- Sb4BO6(BO3) (P2_1): HSE electronic part of the relative permittivity (εel) 2.62, minimum optical phonon frequency at q = 0 8 1/cm, ω_max(Γ) with LO–TO splitting 1481 1/cm
- K2Pd (I4/mmm): r²SCAN cell volume per atom 33 A^3/atom
- Cu3Ti2Nb2O12 (Pn-3): r²SCAN+U crystal density 5.35 g/cm³, energy relative to competing phases 16 meV atom⁻¹
- SiO2 (R32), (10-10) surface plane: r²SCAN ionization potential 7.6 eV; vs experimental value: SiO2 (amorphous): ionisation energy = 9.4 eV
- MgHfWO6 (R3): HSE calculated energy band gap 4.8 eV
- TcC in the tungsten carbide structure: r²SCAN crystal density 9.34 g/cm³, cohesive energy of the solid 6.88 eV/atom, total DOS at the Fermi energy 0.349 per eV per atom
- MoSi2-type FeAl2 (I4/mmm): r²SCAN shear elastic modulus 120 GPa, Young's modulus 274 GPa
- Li5Cu3Hf2Ti2O12 (C2): r²SCAN B0 94 GPa
- PdS (P42/mmc): r²SCAN B0 111 GPa
- CsIO3 (Pmn21): r²SCAN net magnetization 0.0 μB per atom
- TiMo3N4 (Fmm2): r²SCAN, with independent particles film k at 365 nm 2.25, n (film, λ = 365 nm) 3.99
- TlCr3V2S8 (Cm): r²SCAN largest atomic magnetic moment 2.73 Bohr magnetons, magnetisation μ0M 0.00 T, energy advantage of parallel spin alignment over the best alternative arrangement -20 meV per magnetic atom
- ScMo2 (P6_3/mmc): r²SCAN calculated energy band gap 0.0 eV
- NaNbSiO5 (Pna2_1): Meep, on r²SCAN with the gap of HSE06 wire-grid extinction ratio (ER) at λ = 193 nm 30.7 dB, TM transmittance of the wire-grid polarizer at 193 nm 30 %
- KTl3Cu4O4 (C2), temperature: 300, bands: hse06, carriers: holes, doping: 19: r²SCAN's bands fitted to HSE06's (with spin-orbit coupling) electronic band gap used (HSE06 hybrid functional, spin-orbit effects included) 1.48 eV
- InTaS2 (P-6m2): r²SCAN B0 58 GPa
- Ca2Cu9Au (Pmmm), (201) surface plane: r²SCAN specific surface energy 1.3 J/m^2
- Sr3In4Ga2As6 (P6_3mc): r²SCAN E_f -0.8 eV/atom
- Sr2VMoO6 (Fm-3m): r²SCAN largest atomic magnetic moment 1.30 Bohr magnetons, magnetisation μ0M 0.00 T, magnitude of the spin polarisation P at the Fermi energy 0.00 %, energy advantage of parallel spin alignment over the best alternative arrangement -172 meV per magnetic atom
- ordered Sr2AgHg0.5Cd1.5V3O12 (P1): HSE calculated min. direct gap 3.56 eV
- MgWO4 (P-1): r²SCAN+U net magnetization 0.0 μB per atom
- Y5Mg4In17Sn4N30 (P3), temperature: 300, grain: 50: Boltzmann equation in r²SCAN average lattice thermal conductivity at room temperature from the Boltzmann transport equation with r2SCAN 19.49 W m-1 K-1, lattice thermal conductivity along the least conductive direction at room temperature (BTE, r2SCAN) 15.94 W m-1 K-1, lattice thermal conductivity anisotropy ratio κ_max/κ_min at room temperature (BTE, r2SCAN) 1.33, mean relative phonon linewidth at room temperature (BTE, r2SCAN) 0.40 %, r²SCAN κl,avg at room temperature and grain size d = 50 nm 5.5 W m-1 K-1
- Hg2TeI2 (P212121): r²SCAN+rVV10 B0 11 GPa
- K2Mg2Zn15 (R-3m): r²SCAN E_f 0.0 eV/atom